Computed values

Li2PbIrBr8 (P2/m) by r2SCAN+rVV10 → total DOS at the Fermi energy calculated with SOC 0.43 per eV per atom